Simulation summary

Q: What does HSEsol give for NbSnO4 [Cm]?
A: The optical dielectric constant is 5.31, the lowest zone-centre optical mode frequency is 72 cm^-1 and the ω_max(Γ) with LO–TO splitting is 902 cm^-1.

Task: estimate the r²SCAN result for Cu2ZnSiS4 [Pmn21].
Answer: optical dielectric constant 6.69, lowest zone-centre optical mode frequency 66 cm^-1, ω_max(Γ) with LO–TO splitting 540 cm^-1 and mean polar phonon frequency 195 cm^-1

Q: What does HSE give for Ca3Mo2O9 [C2/c]?
A: The optical dielectric constant is 4.18, the lowest zone-centre optical mode frequency is -64 cm^-1 and the ω_max(Γ) with LO–TO splitting is 918 cm^-1.

Q: What does B3LYP give for HfZn2O4 [C2/m]?
A: The optical dielectric constant is 3.63, the lowest zone-centre optical mode frequency is 91 cm^-1 and the ω_max(Γ) with LO–TO splitting is 726 cm^-1.